DFT results

With r2SCAN, without spin-orbit coupling, over all directions, we obtain for InAlO3 [P63/mmc] an electron effective mass of 0.30 electron masses.

Calculations on Ag<sub>2</sub>BaS<sub>4</sub>Sn [I222] with HSE06 with spin-orbit coupling where it matters, over all directions yield an electron effective mass of 0.31 electron masses.

With HSE06 with spin-orbit coupling where it matters, over all directions, we obtain for BaZnO2 [P3121] an electron effective mass of 0.40 electron masses.

With HSE06 with spin-orbit coupling where it matters, over all directions, we obtain for O<sub>5</sub>Pb<sub>3</sub>Ti [P2<sub>1</sub>] (carriers: electrons) an electron effective mass of 1.56 electron masses.

With r2SCAN+rVV10, without spin-orbit coupling, over all directions, we obtain for cesium sodium bismuth chloride [Fm-3m] an electron effective mass of 0.66 electron masses.

With DFT-r2SCAN, we obtain for AlSe [R-3m] an electron effective mass of 0.42 electron masses.

With DFT-r2SCAN, we obtain for diamond-cubic Ge [Fd-3m] an electron effective mass of 0.06 electron masses. When it is measured, the electron mass is 0.08 m_e (smallest effective mass).

With r2SCAN, without spin-orbit coupling, over all directions, we obtain for β-hafnium molybdate [C2/c] an electron effective mass of 1.96 electron masses.

With HSE06 with spin-orbit coupling where it matters, over all directions, we obtain for BrIn<sub>5</sub>Se<sub>5</sub> [Pmn2<sub>1</sub>] an electron effective mass of 0.47 electron masses.

Calculations on Sn3WO6 [P63] with r2SCAN+rVV10, without spin-orbit coupling, over all directions yield an electron effective mass of 1.65 electron masses.

With r2SCAN, without spin-orbit coupling, over all directions, we obtain for orthorhombic O<sub>5</sub>TiY<sub>2</sub> an electron effective mass of 2.47 electron masses.

Calculations on TaNbO4 [P21] with r2SCAN, without spin-orbit coupling, over all directions yield an electron effective mass of 0.69 electron masses.